DFT results

Calculations on a pair made of oxygen-site nitrogen and hafnium-site scandium in polar orthorhombic HfO2 [Pca21] (in its lowest form at each charge) with r2SCAN (remark: not checked against measurements) yield a relaxation volume at charge +1, Fermi level at the top of the valence band of 4.5 Å^3 and an Ω_rel for q = +1 with E_F at the conduction-band minimum of 6.3 Å^3.
Calculations on the F-decorated N vacancy close to the interface of Si2N2O on Si(001) (0.2 Å into the Si from interface 1) with HSE06 (remark: one site in one model) yield a net magnetic moment (spin only) in charge state +2 of 0.00 Bohr magnetons, a shortest bond length of the F atom, to Si, charge state +2 of 1.649 Å and a Q(F) from IAO analysis, charge state +2 of -0.50 e.
With RPBE on r2SCAN+rVV10 geometries, we obtain for lone yttrium adatom on suspended monolayer 1H-MoTe2 with one oxygen dopant replacing an Te atom of the upper face (remark: the same calculation in r2SCAN+rVV10 missed its lab check; at its deepest site the atom has taken the place of one Mo, which it pushed off) a binding energy at the most stable site, relative to the free atom (positive = bound) of 3.35 eV and a lowest-energy-site energy with respect to an adatom on the pristine monolayer of -2.04 eV.
Calculations on a Zn atom (bonded to 5 O; 3.78 Å from the defect) at an O vacancy (charge +2; the missing O was bonded to 2 In and 1 Zn; nearest metals Zn at 2.3 Å, In at 2.3 Å, In at 2.5 Å, Zn at 3.0 Å and Zn at 3.1 Å) in amorphous In-Zn oxide (In:Zn = 5:1) with r2SCAN (remark: such values missed their lab check; a learned potential made the glass) yield a ⁶⁷Zn quadrupole coupling constant (C_Q) of 20.2 MHz and a η (EFG) of 0.79.
With PBEsol, we obtain for a 4-atom Al cluster on β-Si3N4(10-10) with 4.5 NH2 and 4.5 NH per nm² (lowest form found, unreacted with the surface) (remark: the same calculation in r2SCAN+rVV10 missed its lab check; may include a change of the surface itself; an atom lies within the surface) an E_(N−1) + E_1 − E_N (adsorbed clusters and isolated adatom) of 1.86 eV.
With r2SCAN+rVV10, we obtain for the etch step (*Ge)(*GeF)2GeF + HF(g) → (*GeF)2GeF2 + *GeH (HF breaking the Ge-Ge back bond) on fluorine-terminated germanium (110) with one Ge-F bond per top-layer atom (1.36 nm² cell) a μ_⊥(TS) − μ_⊥(initial surface) per cell, positive toward the vacuum of 0.32 e Å, a Hirshfeld charge on the reacting F atom at the transition state of -0.08 e, a Hirshfeld charge on the reacting H atom at the transition state of 0.15 e and a change in outward dipole moment per cell from the initial surface to the adsorbed products of 0.01 e Å.
With HISS, we obtain for near-interfacial V_O in an amorphous HfO2/Al2O3 bilayer, both layers amorphous (3.0 Å into the amorphous HfO2 from interface 1, at a site bonded to 3 Hf) (remark: one site in one model; not converged with the cell's size; a lower structure may be missing; the same calculation in HSE06 missed its lab check) an effective correlation energy U_eff at charge state +1 of -0.33 eV.
With r2SCAN+rVV10//rev-vdW-DF2, we obtain for H elimination from adsorbed Ir(hfac)(CO)2, Ir(hfac)(CO)2* → Ir(CF3C(O)CC(CF3)O)(CO)2* + H*, on Ir(111) at a CO precoverage of 5.6 nm⁻² (1.61 nm² cell, hfac: hexafluoroacetylacetonate) (remark: the same calculation in rev-vdW-DF2 missed its lab check on clean surfaces' barriers) a forward barrier E_a,fwd, referenced to the adsorbed reactant of 0.76 eV and an apparent activation energy relative to the gas-phase reactant of -1.64 eV.
With optB88-vdW//rev-vdW-DF2, we obtain for CH3/Rh(100) (remark: the same calculation in rev-vdW-DF2 missed its lab check on binding energies) a Gibbs free energy change on adsorption (harmonic) at 200 °C and 10 Pa of -0.93 eV, a Gibbs free energy change on adsorption (harmonic) at 300 °C and 10 Pa of -0.69 eV and a Gibbs free energy change on adsorption (harmonic) at 400 °C and 10 Pa of -0.46 eV.
Calculations on the reaction H2* → 2 H* on Si-terminated Mo3Si(110) precovered with 17.7 H per nm² (1.35 nm² cell) with optB88-vdW//rev-vdW-DF2 (remark: the same calculation in rev-vdW-DF2 missed its lab check on clean surfaces' barriers; the layer rearranges into a higher form than its reference, and a lower one may exist; an adsorbed state may be short-lived; the search may have missed a lower arrangement of the layer) yield a reverse reaction barrier with respect to separately adsorbed products of 0.39 eV.
Calculations on the reaction Ru(Me-amd)2(CO)2* → Ru(CH3NC(CH3)NCH2)(Me-amd)(CO)2* + H* on Al/Ru-terminated RuAl(110) (Me-amd: N,N'-dimethylacetamidinate) with RPBE//rev-vdW-DF2 (remark: this method puts whole depositions too far uphill) yield a ΔE_rxn (species adsorbed separately) of -0.89 eV.
With PBEsol on r2SCAN geometries, we obtain for Ca migration by the vacancy mechanism in VN [P-6m2] (on V's site, paired with a vacancy of V, rich limits set by the pure elements or spontaneous vacancies, ignoring other compounds) (remark: the same calculation in r2SCAN missed its lab check; a structure wasn't relaxed in its final electronic state; diffusion in real samples may be far faster) a V-rich activation energy for diffusion via equilibrium vacancies of 6.67 eV and a N-rich activation energy for diffusion via equilibrium vacancies of 3.91 eV.
Calculations on an O atom (of a hydroxyl; neighbours In at 2.15 Å (which has 5 O), In at 2.16 Å (5 O), In at 2.33 Å (6 O); H at 0.968 Å; 0.97 Å from the defect) at interstitial H (charge +1; as a hydroxyl; nearest metals In at 2.7 Å, In at 2.7 Å, In at 2.9 Å, Zn at 3.1 Å and In at 3.1 Å) in amorphous 10:1:1 indium-gallium-zinc oxide with r2SCAN with half a core hole (remark: such values missed their lab check; a learned potential made the glass) yield an O K-edge absorption onset shift relative to the same atom without the defect of 2.69 eV and a shift of the intensity-weighted mean energy of the O K-edge absorption vs. the same atom with the defect absent of 1.48 eV.
Calculations on the reaction MoCp2Cl2* → Mo(cyclo[CCHCHCHCH])CpCl2* + H* on Mo(110) precovered with 9.1 CO per nm² (1.75 nm² cell) with rev-vdW-DF2 (remark: this method missed its lab check on clean surfaces' barriers; any barrier to entering the layer is left out) yield an apparent activation energy relative to the gas-phase reactant of -0.98 eV.
With rev-vdW-DF2 with HSE06 band edges, we obtain for indium-site nickel in ordered In0.25Al0.75P [P-43m] (an ordered alloy, with the pure elements as reservoirs) (remark: not checked against measurements) a defect formation energy with E_F halfway between the VBM and CBM of 1.44 eV and a favoured charge state with the Fermi energy at the middle of the band gap of -1 e.
Calculations on a pair made of selenium-site nitrogen and tungsten-site niobium in 2H-WSe2 (2H polytype, at the measured lattice, charge 0, atom: Nb with 1 N at 2.02 Å and 5 Se at 2.58 to 2.62 Å, part of the defect) with PBEsol ΔSCF on r2SCAN geometries (remark: such values missed their lab check, which had only other elements) yield a Nb 3d core-level shift with respect to Nb_W in the -1 charge state of 0.50 eV.
With r2SCAN+rVV10//rev-vdW-DF2, we obtain for CH3CH2O on Ru(0001) with 2.0 preadsorbed CH2CHCHCH2 per nm² (1.02 nm² cell) (remark: the same calculation in rev-vdW-DF2 missed its lab check on clean surfaces) a formation energy (gas-phase references: CH4, H2O, H2) of 0.96 eV and an adsorption energy relative to that on the clean surface (positive = destabilized) of 0.24 eV.
With rev-vdW-DF2, we obtain for SiH2I adsorbed on Co/Si-terminated CoSi(100) precovered with 20.5 Co per nm² (1.17 nm² cell) (remark: an adsorbed state may be short-lived) a net atoms-in-molecules (AIM) charge of the adsorbate of -0.09 e, a work function shift upon adsorption of -0.19 eV and a wavenumber of the stiffest harmonic adsorbate mode of 1487 cm^-1.
Calculations on Pt on Si's site next to interstitial Na in diamond cubic Si [Fd-3m] (charge 0, spin 1/2, about C1 symmetry, nucleus: Si with 3 Si at 2.28 to 2.50 Å, 1 Pt at 2.37 Å and 1 Na at 2.56 Å, 2.37 Å from the atom with the most spin) with HSE06 (remark: the ground state is unsure; the isotropic part lacks core polarization) yield a ²⁹Si A-tensor principal component of least magnitude of -20.7 MHz, a ²⁹Si hyperfine parameter A_2 (principal values ordered by magnitude) of -22.4 MHz and a largest-magnitude principal value of the ²⁹Si hyperfine tensor of -36.0 MHz.
With PBEsol ΔSCF on r2SCAN+rVV10 geometries, we obtain for a Cl atom (bonded to Hf; accepting an H bond from O; one of 2 alike) of intact adsorbed HfCl4 on hydroxylated α-Al2O3(0001), with 5.1 terminal OH and 5.1 bridging OH per nm² (coverage 0.73 per nm²) (remark: not checked against measurements; a bond of the surface opens) a Cl 2p3/2 binding energy minus that of Cl bonded to Hf in gaseous HfCl4 of -1.34 eV.
With harmonic transition-state theory on r2SCAN+rVV10//rev-vdW-DF2, we obtain for cleavage of iodine from surface-bound MoOI3, with MoOI2 and I both staying adsorbed, on Mo5Si3(110) terminated by silicon (remark: the same calculation in rev-vdW-DF2 missed its lab check on barriers; the barrier may be too low, as DFT didn't follow the whole path) a log₁₀ of the forward rate constant k_f (s⁻¹) at 200 °C of 9.7, a log₁₀ of the forward rate constant k_f (s⁻¹) at 300 °C of 10.2, a log₁₀ of the forward rate constant k_f (s⁻¹) at 400 °C of 10.6 and a common logarithm of the rate constant of the back reaction in s⁻¹ per site, at 300 °C and unit coverages of 0.6.
Calculations on an F atom (bonded to Ta) of intact adsorbed TaF5 on α-cristobalite SiO2(101) with 2.4 OSiMe3 and 2.4 OH per nm² (coverage 0.61 per nm²) with HSE06 ΔSCF on r2SCAN+rVV10 geometries (remark: its lab check passed, but had no case like this; one of several forms of this termination) yield a F 1s core-level binding energy (CLBE, from the surface's pre-adsorption vacuum level, aligned to one measured peak) of 691.53 eV.
With r2SCAN, we obtain for a Ga atom (bonded to 4 O; 3.36 Å from the defect) at an O vacancy (charge +2; the missing O was bonded to 2 Ga; nearest metals Ga at 2.7 Å, Ga at 2.7 Å, Ga at 2.9 Å, Ga at 2.9 Å and Ga at 3.4 Å) in non-crystalline In-Ga oxide of metal composition In:Ga = 1:5 (remark: such values missed their lab check; a learned potential made the glass; includes a lasting rearrangement of the glass; the sign means little, as η is near 1) a ⁷¹Ga quadrupole coupling constant (C_Q) of 16.7 MHz and a η (EFG) of 0.99.
Calculations on V_Si near the interface of HfO2/SiO2 on Si0.75Ge0.25(001) strained to Si (3.1 Å into the Si0.75Ge0.25 from interface 1, the upper (001) face of Si0.75Ge0.25 against SiO2) with HISS (remark: one site in one model; the defect moves or rebonds away from this site; the same calculation in HSE06 missed its lab check) yield an ε(0/-2) − E_VBM, Si0.75Ge0.25 of 0.62 eV.
With r2SCAN on HSE06 geometries, we obtain for a pair made of gallium-site calcium and gallium-site cadmium in alpha-GaN (charge +1, spin 3/2, about C1 symmetry, nucleus: Ga with 4 N at 1.91 to 1.95 Å, 4.09 Å from the atom with the most spin) (remark: a state with opposed spins is lower; the ground state is unsure; the isotropic part lacks core polarization; in a test radical the isotropic part was over 25% off the all-electron value) a Fermi contact term for ⁶⁹Ga of -34.1 MHz and a ⁶⁹Ga anisotropic hyperfine parameter b (A∥ = a + 2b) of 0.55 MHz.
Calculations on an O atom (bonded to 1 In and 2 Ga at 1.88 to 2.14 Å) in non-crystalline In-Ga oxide of metal composition In:Ga = 2:1 (defect-free, quenched sample 7) with r2SCAN with semicore states (remark: such values missed their lab check; a learned potential made the glass) yield a C_Q(¹⁷O) of 5.68 MHz.
Calculations on the band of the symmetric C-H stretch of CH3 bonded to N (one mode per cell) at the reacting site after the step SiMe3(NMe2) → SiMe3* + NMe2* on bare Al(111) (1.1 nm² cell) with rev-vdW-DF2 (remark: not checked against measurements; the product may have lower forms) yield an out-of-plane IR intensity per cell of 0.9 km/mol.
Calculations on interstitial O in a non-crystalline In-Ga-Zn mixed oxide (In:Ga:Zn = 2:3:1 by moles of metal) (at a site where it rests at charge 0 as a peroxide ion, with O bonded to Ga at 2.09 Å, In at 2.26 Å, In at 2.42 Å, and O bonded to In at 2.18 Å, In at 2.28 Å) with HSE06 (remark: a learned potential made the glass; not checked against measurements, and a related check on crystals missed; the RPA puts such levels lower in energy; one site in one model; includes a lasting rearrangement of the glass) yield an E_c − ε(0/-2) of 1.22 eV.
With DD-PBE0 on HSE06 geometries, we obtain for a pair made of oxygen-site chlorine and zirconium-site strontium in monoclinic ZrO2 (charge -2, spin 1/2, on the O site with 3 Zr at a mean 2.09 Å, about C1 symmetry, nucleus: Zr with 7 O at 2.05 to 2.27 Å, 5.57 Å from the atom with the most spin) (remark: hardly checked against measurements for such a metal; the orbital term is left out, and may be large; the isotropic part lacks core polarization) an anisotropic component (A∥ − A_iso)/2 of the ⁹¹Zr hyperfine tensor of 0.31 MHz.
With r2SCAN ΔSCF on r2SCAN+rVV10 geometries, we obtain for a Ga atom (in C2H5Ga; bonded to C, and to 3 O of the surface) of the adsorbed product of the step O-H* + O-GaEt2* → (O)2GaEt* + C2H6 (earlier: GaEt3 binds at O-H and loses Et as C2H6) on amorphous InGaZnO4 surface at a coverage of 6.9 OH per nm² (coverage 0.86 per nm²) (remark: not checked against measurements; one small patch, and a learned potential made the glass; the surface is metastable, as it has a lower form; the product may have lower forms) a Ga 2p3/2 BE shift relative to Ga with 3 C neighbors in free GaEt3 molecules of -0.66 eV, an initial-state part of the Ga 2p3/2 shift (relative to Ga bonded to 3 C in gaseous GaEt3) of 0.03 eV and a final-state (screening) part of the Ga 2p3/2 shift (relative to Ga bonded to 3 C in gaseous GaEt3) of -0.69 eV.
With r2SCAN+rVV10, we obtain for the reaction Si-O + H2S → Si-SH + H-O of one molecule with one Si-O bond in SiO2 (amorphous, Si:OH = 6:1, model formula Si36O75H6) (at one 1.61 Å bond picked as typical, with the attacked Si bonded to 4 O, and the leaving O to 2 Si at an angle of 150° to the bond, with the molecule beside it, before it reacts) (remark: the glass is a bond-switching model) a partial charge of the attacked silicon from Bader analysis of 3.28 e, a q_Bader(leaving O) of -1.64 e, a Bader charge of the molecule-derived S of 0.07 e and a Bader effective charge of the H atom that undergoes transfer of 0.00 e.
With r2SCAN+rVV10//rev-vdW-DF2, we obtain for the reaction AlH2(hfac)* → AlH(hfac)* + H* on Cu(111) (hfac: hexafluoroacetylacetonate) (remark: the same calculation in rev-vdW-DF2 missed its lab check; a bond is so stretched that an adsorbate may be little more than its pieces; the saddle is mainly another motion than the bond's breaking) a forward barrier E_a,fwd, referenced to the adsorbed reactant of 0.02 eV.